First-principles data

ωB97X-D3(BJ) run on an intermediate of the gas-phase ligand exchange Mo(CH2CHCH2)Cp(CO)2 + BCl3 → MoCpCl(CO)2 + BCl2CH2CHCH2, singlet, with both the old and the new bonds finished: entropy at 298 K and 1 bar relative to the separated reactants = -184.0 J/(mol K), total Hirshfeld charge on the first reactant's atoms = 0.35 e
ωB97X-D3(BJ) run on reactant complex of the gas-phase abstraction Ni(Me-amd)2 + H → Ni(CH3NC(CH3)NCH2)(Me-amd) + H2, doublet; Me-amd: N,N'-dimethylacetamidinate finished: entropy at 298 K and 1 bar relative to the separated reactants = -90.2 J/(mol K), Ni-H distance (additional bond between the two reactants) = 1.44 Å, Ni-H Mayer bond order (additional bond between the two reactants) = 0.91, total Hirshfeld charge on the first reactant's atoms = 0.05 e, net spin population on the first reactant's atoms = 1.05
ωB97X-D3(BJ) run on product complex of the gas-phase protolysis Mo(CH2CHCH2)Cp(CO)2 + HBr → MoCpBr(CO)2 + CH3CHCH2, singlet finished: entropy at 298 K and 1 bar relative to the separated reactants = -143.1 J/(mol K), total Hirshfeld charge on the first reactant's atoms = 0.26 e
ωB97X-D3(BJ) run on the reactant complex of the gas-phase ligand exchange AlF3 + GeH4 → AlHF2 + GeH3F, singlet finished: entropy at 298 K and 1 bar relative to the separated reactants = -106.5 J/(mol K), Al-Ge distance (additional bond between the two reactants) = 3.00 Å, Al-Ge Mayer bond order (additional bond between the two reactants) = 0.18, total Hirshfeld charge on the first reactant's atoms = -0.25 e
ωB97X-D3(BJ) run on reactant complex of the gas-phase abstraction Ru(CH2CHCHCH2)(PhEt) + O → Ru(cyclo[C(CH2CH2)CHCHCHCHCH])(CH2CHCHCH2) + OH, triplet; PhEt: ethylbenzene finished: entropy at 298 K and 1 bar relative to the separated reactants = -92.6 J/(mol K), Ru-O distance (additional bond between the two reactants) = 1.72 Å, Ru-O Mayer bond order (additional bond between the two reactants) = 1.62, total Hirshfeld charge on the first reactant's atoms = 0.41 e, net spin population on the first reactant's atoms = 1.48
ωB97X-D3(BJ) run on reactant-side complex (gas-phase ligand exchange, TaH2Cl3 + AlH3 → TaH3Cl2 + AlH2Cl), singlet finished: entropy at 298 K and 1 bar relative to the separated reactants = -148.1 J/(mol K), Ta-Al distance (additional bond between the two reactants) = 2.80 Å, Ta-Al Mayer bond order (additional bond between the two reactants) = 0.45, H-Al distance (additional bond between the two reactants) = 1.72 Å, H-Al Mayer bond order (additional bond between the two reactants) = 0.40, total Hirshfeld charge on the first reactant's atoms = 0.02 e
ωB97X-D3(BJ) run on intermediate of the gas-phase ligand exchange MoOF4 + Al(N(CH3)2)3 → MoO(N(CH3)2)F3 + Al(N(CH3)2)2F, singlet, with both the old and the new bonds finished: entropy at 298 K and 1 bar relative to the separated reactants = -186.2 J/(mol K), total Hirshfeld charge on the first reactant's atoms = -0.04 e
ωB97X-D3(BJ) run on product complex of the gas-phase silylation Ir(cod)Cp + SiH4 → Ir(SiH3)(cod) + CpH, singlet; cod: 1,5-cyclooctadiene finished: entropy at 298 K and 1 bar relative to the separated reactants = -167.0 J/(mol K), total Hirshfeld charge on the first reactant's atoms = 0.12 e